Calculated properties

Within rVV10, trigonal HfSi₃C₂Ge₂ (space group P3m1, trigonal) is found to have an energy of formation of 0.18 eV per atom.

Within r²SCAN, cubic tungsten phosphide (space group Fm-3m, cubic) is found to have an energy of formation of 0.45 eV per atom.

Within LDA, tetragonal AlLiBa₂O₄ (space group P4/mmm, tetragonal) (remark: doubtful: it includes the strain energy of another functional's geometry) is found to have an energy of formation of -3.04 eV per atom.

monoclinic Ni₃Sb₂PBr (space group C2, monoclinic) was studied in PBEsol, where its energy of formation equals -0.17 eV per atom.

Within PBE+D3(BJ), rhombohedral BiSb₃SeTe₅ (space group R3m, rhombohedral) is found to have an energy of formation of -0.18 eV per atom.

Within PBE, Ru4GeSi3 (space group Pm) is found to have an energy of formation of -0.46 eV per atom.

trigonal TaTiCN (space group P3m1, trigonal) was studied in PBE, where its energy of formation equals -0.75 eV per atom.

tetragonal ordered GaP₀.₂Sb₀.₈ (space group I-4, tetragonal) was studied in r²SCAN+D3(BJ) (remark: doubtful: it includes the strain energy of another functional's geometry), where its energy of formation equals -0.26 eV per atom.

Within LDA, monoclinic Ni₃PtSi₄ (space group Pm, monoclinic) (remark: doubtful: it includes the strain energy of another functional's geometry) is found to have an energy of formation of -0.62 eV per atom.

Within PET-OMAD-S (machine-learned potential), monoclinic InSc₃YN₅ (space group Cm, monoclinic) is found to have an energy of formation of -1.56 eV per atom.

rhombohedral PbFe₄Ti₂C (space group R-3m, rhombohedral) was studied in PBE (remark: doubtful: it includes the strain energy of another functional's geometry), where its energy of formation equals 0.40 eV per atom.

Ti3Mo3C2O4 (space group P-3m1) was studied in r²SCAN, where its energy of formation equals -1.10 eV per atom.

Within PBEsol, orthorhombic AlGaInP₃ (space group Imm2, orthorhombic) is found to have an energy of formation of -0.38 eV per atom.

tetragonal Ag₂Zr (space group I4/mmm, tetragonal) was studied in r²SCAN (remark: doubtful: it includes the strain energy of another functional's geometry), where its energy of formation equals -0.05 eV per atom.

wurtzite gallium nitride (space group P6₃mc, hexagonal) was studied in PBE, where its energy of formation equals -0.46 eV per atom. As measured, GaN (P63mc) has a formation enthalpy of -160 kJ/mol.

LiScF4 (space group R-3m) was studied in PBE, where its energy of formation equals -3.49 eV per atom.